* AlHF on Ru(0001): rev-vdW-DF2 (remark: this method missed its lab check) formation energy (against Al(s) and HF(g)) -3.39 eV